TPSS predicts that a neutral Se-on-W antisite in WMoSe4 [P-6m2] (24-atom cell, from the pure elements) (remark: doubtful: it includes the strain energy of another functional's geometry) has a formation enthalpy of 5.0 eV.